We ran DFT-PBEsol on rock-salt ScS (110) (No. 225) (d_slab = 3.6 Å) and found that its surface energy is 1.15 J m-2.

We ran PBE+D3(BJ) on a nanosheet of AuLiI4 (No. 14) (thickness of 2 layers) and found that its nearest-neighbor distance averaged over all atoms is 2.712 Å, its thickness t measured between outermost atomic centres is 10.06 Å and its mean interlayer distance is 6.383 Å.

We ran SCAN on Cu2OSe (No. 115) (with -1.6% equibiaxial strain parallel to (001) in the ordered crystal's frame) and found that its density of states within about 0.4 eV of the Fermi energy is 0.402 states/eV per atom.

When α-PbO2 (100) (No. 60) (d_slab = 7.6 Å) is calculated with DFT-r2SCAN, the electron affinity is 7.30 eV.

We ran DFT-PBEsol on Ru5NbTaTi3 (No. 6) and found that its V/N is 14.6 Å³/atom.

When the (11-20) surface of MnFeSe2 (P-3m1) (5.7 Å film) is calculated with DFT-PBE, the density of states within about 0.2 eV of the Fermi energy is 0.871 states/eV per atom, the near-E_F spin polarization is -15.26 % and the maximum site-projected spin moment is 3.772 μ_B.

We ran DFT (LDA) on ordered GeS0.2Te0.8 (No. 8) and found that its unit-cell parameter a is 7.205 Å, its b-axis length is 4.057 Å, its cell length c is 16.57 Å, its volumetric mass density is 6.262 g cm⁻³, its nearest-neighbor distance averaged over all atoms is 2.703 Å and its conventional unit cell angle β is 97.50 deg.

When WTa (No. 67) is calculated with PET-OMAD-S (machine-learned potential), the formation enthalpy is -0.02 eV atom⁻¹.